DFT results

Task: estimate the PBEsol on rescaled r²SCAN geometries result for Ar bound to a monovacancy in cubic Ir (iridium) (space group Fm3̄m) (nearest neighbors of Ar: 12 Ir) (remark: not checked against measurements; the small cell strains the interstitial, raising its energy).
Answer: Eb of interstitial Ar to the vacancy (no ZPE, Eb > 0 for attraction) 9.10 eV and Ar–vacancy binding energy (relative to interstitial Ar, positive for attraction, with r2SCAN ZPE correction) 9.14 eV